Crystal & Symmetry & Method & Remark & Total magnetic moment per atom [μB per atom] \\
\hline
wolframite-type VInO$_{4}$ & - & r2SCAN+rVV10 & - & 0.00 \\
orthorhombic CuPt$_{2}$Ca$_{2}$ & Immm & r²SCAN & - & 0.00 \\
hexagonal Al$_{2}$CaP$_{2}$ & P6$_{3}$/mmc & r2SCAN+rVV10 & - & 0.00 \\
orthorhombic PdBaGe$_{2}$ & Cmcm & r2SCAN+rVV10 & - & 0.00 \\
tetragonal Fe$_{2}$YGe$_{2}$ & I4/mmm & revTPSS & - & 0.00 \\
monoclinic CrBF$_{5}$ & C2/c & r2SCAN+U & the magnetic order is undecided & 0.57 \\
tetragonal Ni$_{4}$LaP$_{3}$ & P4/mmm & r²SCAN & - & 0.00 \\
tetragonal Ni$_{12}$CrSi$_{3}$ & P4/mmm & r²SCAN & the magnetic order is undecided & 0.12 \\
orthorhombic Cu$_{5}$CsSe$_{3}$ & Pmma & r²SCAN & - & 0.00 \\
Li2EuGeS4 & I-42m & r²SCAN & the magnetic order is undecided & 0.00 \\
cubic Sc$_{4}$Sb$_{3}$Te & Pm$\bar{3}$m & r2SCAN+rVV10 & - & 0.00 \\
orthorhombic La$_{3}$SbO$_{7}$ & Cmcm & r²SCAN & - & 0.00 \\
monoclinic Ti$_{5}$LaSr$_{4}$O$_{15}$ & C2/m & r2SCAN+rVV10 & - & 0.00 \\
orthorhombic TiSc$_{2}$N$_{2}$ & Immm & r²SCAN & - & 0.00 \\
Ni5GeO4(BO3)2 & Pmc21 & r2SCAN+U & the magnetic order is undecided & 0.11 \\
Li4GaCr3O8 & P2/m & r2SCAN+U & - & 0.00 \\